Simulation summary

Compound	Space group	Method	Phonon-corrected volume V at room temperature from the r2SCAN meta-GGA [Å³/atom]
ZnSc2S4	Fd-3m	r2SCAN, at 300 K with vibrations	20.82